Calculated properties

RuSi in Pm3̄m, vacancy-mediated W diffusion, at a Ru lattice site with a paired Ru vacancy, rich limits bounded by the pure elements or by spontaneously forming vacancies, no competing compounds included by optB86b-vdW on r²SCAN geometries (remark: the same calculation in r2SCAN missed its lab check; may not be converged with the cell's size; diffusion in real samples may be far faster) -> activation energy of diffusion with equilibrium vacancies (Ru-rich) 4.91 eV, activation energy of diffusion with equilibrium vacancies (Si-rich) 4.31 eV